Within r²SCAN+U, VO2(B) (C2/m) is found to have an average Bader volume of V of 7.1 Å³ and an average Bader volume of O of 13.3 Å³.